{"formula": "hydroxylated (-111) face of monoclinic-phase HfO2 bearing 2.3 terminal and 2.3 bridging OH groups per square nanometer", "case": "Fe atom (in C4FeO4; bonded to 4 C, and to O of the surface) of the adsorbed product of the step Fe(CO)5 → Fe(CO)4* + CO, at a coverage of 0.76/nm²", "xc": "PBEsol ΔSCF on r2SCAN+rVV10 geometries", "remark": "its lab check passed, but had no case like this; its calibration, in a metal, may not carry over; the product may have lower forms; less sure, as electrons probably drifted into a level that the hole pulls down; less sure for a transition metal in a compound", "Fe 2p3/2 core-level binding energy (CLBE, from the surface's pre-adsorption vacuum level, aligned to one measured peak) [eV]": 714.38}